DFT results

Calculations on the Gd<sub>Zn</sub> defect in zinc telluride with DD-RSH-CAM (remark: this method missed its lab check on levels) yield a PL FWHM (300 K, hole capture, initial charge 0) of 0.31 eV.

Calculations on the Li<sub>Sc</sub> defect in ordered Sc<sub>0.125</sub>Al<sub>0.875</sub>N in Cm (alloy with an ordered atomic arrangement) with HSE06 yield a photoluminescence linewidth at 300 K for recombination of a conduction-band electron with the defect in charge state -1 of 0.60 eV.

Calculations on the Cu<sub>Al</sub> defect in ordered Ga<sub>0.25</sub>Al<sub>0.75</sub>P in P-43m (alloy with an ordered atomic arrangement) with HSE06 (remark: this method missed its lab check on levels) yield a photoluminescence linewidth at 300 K for recombination of a conduction-band electron with the defect in charge state -1 of 0.25 eV.

With DD-RSH-CAM, we obtain for the N<sub>i</sub> defect in ordered AlSb<sub>0.125</sub>As<sub>0.875</sub> in F-43m (alloy with an ordered atomic arrangement) (remark: a lower state may be missing; a charge may not be stable; this method missed its lab check on levels) a PL FWHM (300 K, hole capture, initial charge -1) of 0.37 eV.

With DD-RSH-CAM, we obtain for the Ti<sub>Al</sub> defect in ordered In<sub>0.25</sub>Al<sub>0.75</sub>As in P-43m (alloy with an ordered atomic arrangement) (remark: this method missed its lab check on levels) a PL FWHM (300 K, hole capture, initial charge -1) of 0.22 eV.

Calculations on the Ca<sub>B</sub> defect in boron nitride in F-43m with DD-RSH-CAM (remark: not converged with the cell's size; this method missed its lab check on levels) yield a photoluminescence linewidth at 300 K for recombination of a conduction-band electron with the defect in charge state 0 of 0.72 eV.

With DD-RSH-CAM, we obtain for the Se<sub>O</sub> defect in quartz-type germanium(IV) oxide a photoluminescence linewidth at 300 K for recombination of a conduction-band electron with the defect in charge state +1 of 0.66 eV.

With HSE06, we obtain for the Nb<sub>Pb</sub> defect in tetragonal lead(II) titanate in P4mm a PL FWHM (300 K, hole capture, initial charge +2) of 0.56 eV.